Computed values

Fe4SnSe9 (space group #2) by a learned potential, on slabs that it relaxed and DFT didn't → area-weighted surface energy of the Wulff shape (MLIP-relaxed slabs, no DFT relaxation) 0.53 J/m^2, fractional contribution of the dominant facet family to the Wulff surface area, using MLFF-relaxed rather than DFT-relaxed slabs 63 %, flatness of the Wulff construction from slabs optimized with a machine-learned interatomic potential and not with DFT 3.11, elongation of the equilibrium crystal shape from slabs relaxed with a machine-learned potential rather than DFT 1.04, Wulff shape sphericity (MLIP-relaxed slabs, no DFT relaxation) 0.72
RuInGa2 (space group #136), (111) slab by r²SCAN+rVV10 (remark: perhaps lowered by a distortion) → surface energy σ 1.36 J/m^2
Er2NiRhSb2 (space group P-4m2), neutral Rh vacancy by r²SCAN+rVV10 (remark: 4f moments left out) → change in total supercell magnetisation on introducing a vacancy 0.00 μB
CuMnTeO6 (space group #102) by r²SCAN+U → bulk modulus B 192 GPa
Pd5AlTe2 (space group I4/mmm) by DFT (r2SCAN) → ρ 8.44 g/cm^3, signed distance to the hull of all other phases (positive above) 32 meV atom⁻¹, cohesive energy 4.11 eV atom⁻¹, DOS at EF 0.41 per eV per atom
Heusler Ru2TaAl by r²SCANh → calculated band gap Eg 0.45 eV
LuZr3N4 (space group Pm-3m) by DFT (r2SCAN) → modulus of elasticity in shear 169 GPa, E 412 GPa
Rb7InTe4 (space group #166) by r²SCAN+rVV10 → calculated band gap Eg 1.74 eV
KLa2Au4 (space group I4/mmm), (001) surface by DFT (r2SCAN) → workfunction 1.19 eV
Hg2ZnTeSe2 (space group I-4m2) by hybrid DFT (HSE06) → calculated direct gap Eg^dir 0.32 eV, calculated electronic band gap Eg with SOC included 0.12 eV
Co5Rh6Ge (space group #164), (20-21) slab by DFT (r2SCAN) → workfunction 4.91 eV
LaNi2Sb2 (space group #129), neutral nickel vacancy, at the Ni-rich extreme by DFT (r2SCAN) → ΔEf 0.21 eV
zircon-type titanium orthosilicate, (100) slab, on: cation by r²SCAN+U → adsorption energy E_ads of H2O on a surface metal or metalloid cation -0.91 eV, adsorption energy E_ads of NH3 on a surface metal or metalloid cation -1.11 eV, adsorption energy difference (H2O minus NH3) at a metal or metalloid cation site 0.20 eV
MgAu2HfO4 (space group #15) by DFT (r2SCAN) → bulk modulus B 137 GPa
Ag2Ga2Te3Se (space group #5) by DD-r²SCANH with spin-orbit coupling → calculated band gap Eg 1.19 eV
V3Ni9Cu4 (space group #11), (001) slab, spin-restricted by DFT (r2SCAN) → surface energy σ 1.61 J/m^2